Computed values

Calculations on Co7RuTa4 (space group P2/m) (+2.4% biaxial strain in the (001) plane) with r2SCAN yield a net spin moment of 0.95 μ_B/atom.
With DD-RSH-CAM, we obtain for SnB2O3F2 (space group P31m) a calculated E_g^dir of 7.282 eV.
With r2SCAN, we obtain for In3Rh (space group Pnma) a cell volume per atom of 20.8 Å^3/atom.
Calculations on Ge3Bi2Te6 (space group R-3m) (+5.4% shear strain between [1-100] and [0001]) with LDA yield an average electron effective mass of 0.11 m0.
Calculations on AuLuO2 (space group R-3m) with LDA yield a cell volume per atom of 15.0 Å^3/atom.
Calculations on Al8C2S7O (space group Cm) (+0.75% biaxial strain in the (010) plane) with HSE06 yield a cell volume per atom of 18.8 Å^3/atom.
Calculations on PbCu2Se2Te (space group Imm2) with PBEsol yield a formation energy from the elements of -0.13 eV atom⁻¹.
Calculations on In2CoFe4 (space group R-3m) (+1.5% uniaxial strain along [0001], other dimensions held) with r2SCAN yield a net spin moment of 1.64 μ_B/atom.
With r2SCAN, we obtain for NiCoSrP2 (space group C2) a calculated density of 5.330 g/cm^3, a mean nearest-neighbour distance of 2.400 Å, a cell parameter a of 5.420 Å, a lattice constant b of 16.14 Å, a c lattice constant of 6.318 Å and a conventional unit cell angle β of 115.4 degrees.
Calculations on OsBaF6 (space group R-3m) with SevenNet-0 (machine-learned potential) yield a C44 of 11.73 GPa, a Poisson's ratio (Hill) of 0.412, a polycrystalline longitudinal sound velocity of 3.199 km s⁻¹, a transverse wave speed c_T in a polycrystalline solid of 1.239 km s⁻¹ and a Debye temperature Θ_D from the average sound velocity of 167.4 K.
With PBEsol, we obtain for NaLaTi2O6 (space group P4/mmm) (-0.8% uniaxial strain along [110]) a cell volume per atom of 11.5 Å^3/atom.
With PBE0, we obtain for CdNa2GeSe2Te2 (space group Fmm2) a calculated bandgap energy of 1.56 eV.
With r2SCAN+SOC, we obtain for L21 AlFeNi2 a D(E) averaged from about 0.2 eV below to about 0.2 eV above E_F of 0.844 states/eV per atom, a largest atomic spin magnetic moment of 3.066 μB and a maximum on-site orbital magnetic moment (absolute value) of 0.040 μB.
Calculations on Pb3MgSe2Te2 (space group Cmmm) with SCAN yield an optical transition energy (median) of 2.730 eV.
With r2SCAN, we obtain for In8Ag (space group I4/mmm) (at 2 GPa) a cell volume per atom of 24.0 Å^3/atom.
With PET-OMat-S (machine-learned potential), we obtain for FeHfAs (space group P-62m) (remark: not the ground state) a B_0 of 156 GPa.